Calculated properties

When YbCo2Ge2 in I4/mmm, #139 is calculated with BEEF-vdW, the density of states within about 0.4 eV of the Fermi level is 0.567 states/eV per atom. When Pt2InF8 in C2/m, #12 ((010) in-plane biaxial strain of +1%) is calculated with DFT-HSE06, the density of states within about 0.4 eV of the Fermi level is 0.161 states/eV per atom. We ran BEEF-vdW on Ta3Nb5Pt2 in Amm2 and found that its density of states within about 0.4 eV of the Fermi level is 1.081 states/eV per atom and its energy of mixing from Nb4Pt and Ta4Pt in the Fmmm structure is 2.377 meV/atom. When SrN in C2/m, #12 is calculated with SOGGA, the density of states within about 0.4 eV of the Fermi level is 0.481 states/eV per atom. We ran DFT (LDA) on Ta4P4TeSe3 in C2, #5 and found that its density of states within about 0.4 eV of the Fermi level is 0.439 states/eV per atom. When HfZrPd3Ag in Imm2, #44 is calculated with HSEsol, the density of states within about 0.4 eV of the Fermi level is 0.311 states/eV per atom and the energy of mixing from Hf2Pd3Ag and Zr2Pd3Ag in the P4mm structure is 0.133 meV/atom. We ran DFT-PBEsol on Lu6TeS12 in R-3 (remark: doubtful) and found that its density of states within about 0.4 eV of the Fermi level is 0.271 states/eV per atom. When LuCo in P21/m, #11 is calculated with DFT-PBEsol, the density of states within about 0.4 eV of the Fermi level is 1.090 states/eV per atom and the highest zone-centre vibration of the computed cell is 280.7 cm⁻¹. We ran DFT-PBEsol on CaYZn in Cm, #8 (remark: doubtful: it relaxed to a cell whose proportions differ from the given one's by over 8%) and found that its density of states within about 0.4 eV of the Fermi level is 0.937 states/eV per atom and its highest zone-centre vibration of the computed cell is 195.9 cm⁻¹. When ZrMo2N3 in P-6m2, #187 is calculated with GAM, the density of states within about 0.4 eV of the Fermi level is 0.544 states/eV per atom. When La2Au4Zn3Cd in C222, #21 is calculated with DFT-r2SCAN, the density of states within about 0.4 eV of the Fermi level is 0.516 states/eV per atom, the highest zone-centre vibration of the computed cell is 167.6 cm⁻¹ and the energy of mixing from LaAu2Zn2 and LaAu2Cd2 in the I4/mmm structure is 10.24 meV/atom. When Nb6CN5 in P-6m2, #187 is calculated with DFT-PBEsol, the density of states within about 0.4 eV of the Fermi level is 0.291 states/eV per atom, the shear modulus (Hill average) is 204.6 GPa, the Young's modulus (Hill average) is 508.1 GPa, the elastic constant C11 is 567.7 GPa, the elastic constant C12 is 230.6 GPa and the elastic constant C13 is 140.2 GPa.